Computed values

formula & case & method & remark & transition-state energy, E$_{TS}$, with the bare neutral site and HF in the gas phase as the energy zero [eV] \\
\hline
ordinary Ga–O bond near the interface between the SiO$_{2}$ film and the polar surfaces of GaN & 0.0 Å into the GaN from interface 1, the Ga face, (0001), of GaN against SiO2, total charge 0, reaction: among the atoms of Ga-O + HF, a step that breaks Ga-O, Ga-F and O-H and forms Ga-F, Ga-O and O-H & HSE & one path at one site in one model; a more direct path may be much lower; not checked against measurements & -0.40 \\
an O vacancy near the interface of HfO2/SiO2 on Si0.75Ge0.25(001) strained to Si & 2.6 Å into the amorphous SiO2 from interface 1, the upper (001) face of Si0.75Ge0.25 against SiO2, total charge 0, reaction: among the atoms of Si-Si + HF, a step that breaks F-H and forms Hf-O, O-Hf, Si-H and Si-F & RPBE & one path at one site in one model; a more direct path may be much lower; not checked against measurements & 1.58 \\
regular Si-O bond near the HfSiO$_{4}$/Si(001) interface & 0.1 Å into the Si from interface 1, the upper (001) face of Si against HfSiO4, total charge 0, reaction: Si-O + HF → Si-F + H-O & HSE & one path at one site in one model; an end point may not be fully relaxed; more than one step, with one saddle converged; not checked against measurements & 1.46 \\